Q: What does r²SCAN give for Pt4GeSi3 in Cmc21 (-0.5% biaxial strain in the (001) plane)?
A: The D(E) averaged from about 0.4 eV below to about 0.4 eV above EF is 0.240 states/eV per atom, the ΔE vs. the undeformed cell is 0.725 meV/atom and the average in-plane stress (tensile positive) is -1.416 GPa.

Task: estimate the PBE result for Co₅Rh intermetallic in Pmm2, No. 25.
Answer: D(E) averaged from about 0.4 eV below to about 0.4 eV above EF 1.076 states/eV per atom, spin polarization near the Fermi level -41.37 %, modulus of rigidity (Hill average) 101.9 GPa, E_Hill 263.2 GPa and max. atomic spin moment ms 1.859 μ_B

Task: estimate the LDA result for niobium iridium germanide (NbIr₆Ge₆) in P6/mmm, No. 191.
Answer: D(E) averaged from about 0.4 eV below to about 0.4 eV above EF 0.427 states/eV per atom

Q: What does PBE+U give for indium copper oxide (InCuO) in C2/c, No. 15 (external pressure of 4 GPa)?
A: The D(E) averaged from about 0.4 eV below to about 0.4 eV above EF is 0.173 states/eV per atom.

Q: What does WC give for CN₂Nb₃ in Pmmn, No. 59 (-1% (001) biaxial strain)?
A: The D(E) averaged from about 0.4 eV below to about 0.4 eV above EF is 0.451 states/eV per atom.

Q: What does r²SCAN+rVV10 give for Re₂S₄Se₃TeW₂ in Pm, No. 6 (external pressure of 0.5 GPa)?
A: The D(E) averaged from about 0.4 eV below to about 0.4 eV above EF is 0.370 states/eV per atom.

Task: estimate the PBEsol result for Fe₃Pt₂ intermetallic in P4/mmm, No. 123 (spin-unpolarized).
Answer: D(E) averaged from about 0.4 eV below to about 0.4 eV above EF 1.827 states/eV per atom and ΔE relative to the FM-initialized calculation 358.5 meV per Fe atom

Task: estimate the PBE+D3(BJ) result for Pt₃S₂Se₆Ta in Pm, No. 6 (-2% (010) biaxial strain) (remark: doubtful).
Answer: D(E) averaged from about 0.4 eV below to about 0.4 eV above EF 0.272 states/eV per atom

Task: estimate the r²SCAN result for TiTa₂Al₉ intermetallic in Fmmm, No. 69 (+1% (001) biaxial strain).
Answer: D(E) averaged from about 0.4 eV below to about 0.4 eV above EF 0.250 states/eV per atom, ΔE vs. the undeformed cell 3.290 meV/atom and average in-plane stress (tensile positive) 3.314 GPa

Task: estimate the PBEsol result for C₅Ge₂Sn₅ in P3m1, No. 156 (external pressure of 1 GPa).
Answer: D(E) averaged from about 0.4 eV below to about 0.4 eV above EF 0.270 states/eV per atom

Task: estimate the PBE result for hafnium titanium aluminum carbide (Hf₃TiAl₂C₂) in P3̄m1, No. 164 (P3̄m1 configuration, 17% heteroatomic pairs).
Answer: D(E) averaged from about 0.4 eV below to about 0.4 eV above EF 0.346 states/eV per atom

Q: What does PBEsol give for hafnium titanium tantalum silicide (HfTiTa₂Si₈) in Pm, No. 6?
A: The D(E) averaged from about 0.4 eV below to about 0.4 eV above EF is 0.414 states/eV per atom.

Task: estimate the r²SCAN result for ruthenium tantalum oxide (RuTa₃O₈) in R3̄, No. 148 (in the RuIr₃O₈ lattice) (remark: doubtful: the average over energy may be far from the value at the Fermi level itself, and can even change the other way).
Answer: D(E) averaged from about 0.4 eV below to about 0.4 eV above EF 0.273 states/eV per atom

Task: estimate the PBEsol result for magnesium gold phosphide (MgAu₂P) in Cmcm, No. 63.
Answer: D(E) averaged from about 0.4 eV below to about 0.4 eV above EF 0.257 states/eV per atom, modulus of rigidity (Hill average) 23.31 GPa, E_Hill 63.55 GPa, largest normal-mode wavenumber at the simulation cell's Brillouin-zone center 286.6 cm^-1, VRH Poisson's ratio 0.363 and vL (polycrystal) 3.227 km s⁻¹

Task: estimate the LDA result for SnMo3S8 in Imm2.
Answer: D(E) averaged from about 0.4 eV below to about 0.4 eV above EF 0.227 states/eV per atom

Q: What does r²SCAN+D3(BJ) give for Sb3B5N8 in P3m1?
A: The D(E) averaged from about 0.4 eV below to about 0.4 eV above EF is 0.082 states/eV per atom.

Task: estimate the PBE result for ordered W₀.₅Mo₀.₅Si₂ in Cmme, No. 67.
Answer: D(E) averaged from about 0.4 eV below to about 0.4 eV above EF 0.129 states/eV per atom

Q: What does PBEsol give for lead hafnium niobium oxide (Pb₂HfNbO₆) in P4/mmm, No. 123 (P4/mmm configuration, 67% heteroatomic pairs)?
A: The D(E) averaged from about 0.4 eV below to about 0.4 eV above EF is 0.399 states/eV per atom and the energy per atom referenced to the Fm3̄m atomic arrangement is 4.065 meV/atom.

Task: estimate the PBE+U result for Cu₃GeO₄ in C2/m, No. 12.
Answer: D(E) averaged from about 0.4 eV below to about 0.4 eV above EF 0.377 states/eV per atom

Task: estimate the GFN1-xTB (tight binding) result for zirconium tungsten sulfide (ZrWS₄) in Pc, No. 7.
Answer: D(E) averaged from about 0.4 eV below to about 0.4 eV above EF 0.815 states/eV per atom, modulus of rigidity (Hill average) 30.77 GPa, E_Hill 79.88 GPa, VRH Poisson's ratio 0.298, vL (polycrystal) 4.304 km s⁻¹ and transverse elastic wave velocity in the polycrystal 2.308 km s⁻¹

Task: estimate the SCAN result for cobalt nickel silicide (CoNi₄Si₁₀) in R3̄m, No. 166.
Answer: D(E) averaged from about 0.4 eV below to about 0.4 eV above EF 0.205 states/eV per atom

Q: What does PBEsol give for CoRu3Si8 in Pm-3m?
A: The D(E) averaged from about 0.4 eV below to about 0.4 eV above EF is 0.533 states/eV per atom.

Task: estimate the PBEsol result for MnSSeZn in R3m, No. 160.
Answer: D(E) averaged from about 0.4 eV below to about 0.4 eV above EF 0.245 states/eV per atom and max. atomic spin moment ms 4.045 μ_B

Task: estimate the PBE result for iridium nickel silicide (IrNi₃Si₈) in R3̄m, No. 166 (-2.4% (0001) biaxial strain).
Answer: D(E) averaged from about 0.4 eV below to about 0.4 eV above EF 0.262 states/eV per atom, ΔE vs. the undeformed cell 13.09 meV/atom and average in-plane stress (tensile positive) -5.951 GPa